La2GdO3 in P-3m1 | Boltzmann equation in r2SCAN (remark: without scattering by electrons or spins; metallic, and in good metals electrons carry most of the heat; the lattice part leaves out scattering by electrons, so may be too high) | ratio of the best direction's lattice thermal conductivity to the worst's at 300 K by the Boltzmann equation in r2SCAN 1.25 | lattice thermal conductivity in its worst direction at 300 K by the Boltzmann equation in r2SCAN 21.93 W/(m K) | mean lattice thermal conductivity at 300 K by the Boltzmann equation in r2SCAN 25.55 W/(m K) | mean lattice thermal conductivity in r2SCAN at 300 K in grains of 50 nm 10.1 W/(m K)